crystal, system, functional, remark, result
the reaction Al(CH3CH(CH2)CH3)2(CH3O)* → Al(CH3CH(CH2)CH3)(CH3O)* + CH3CH(CH2)CH3* on Al-terminated D023-ZrAl3(110), -, harmonic transition-state theory on rev-vdW-DF2, "this method missed its lab check on barriers; no saddle, as the path falls straight to the products", log10 k_fwd (s⁻¹) at 200 °C 13.0; log10 k_fwd (s⁻¹) at 300 °C 13.1; log10 k_fwd (s⁻¹) at 400 °C 13.1; log10 of the backward rate constant in site⁻¹ s⁻¹ at 300 °C and unit coverages 9.7; log10 of the probability of reaction per surface impingement from the gas at 300 °C 0.0
"NH2/NH-terminated amorphous Si3N4 (4.3 NH2/nm², 4.3 NH/nm²)", "band of the symmetric C-H stretch of CH3 bonded to N (mixed with the C-H stretch of CH3 bonded to N; the lower in wavenumber of 2 such; 4 modes per cell) at the reacting site after the step N-H* + Hf(NMe2)4 → N-Hf(NMe2)3* + HNMe2, 1.2 nm² per periodic cell", r2SCAN+rVV10, "not checked against measurements; one small patch, and a learned potential made the glass; the product may have lower forms", out-of-plane IR intensity per cell 160 km/mol